First-principles data

compound, space group, case, method, formation energy for E_F in the middle of the band gap [eV]
Cu2In2SeS3, C2, "Cu vacancy, growth conditions most conducive to defect formation", r2SCAN with HSE06 band edges, 0.28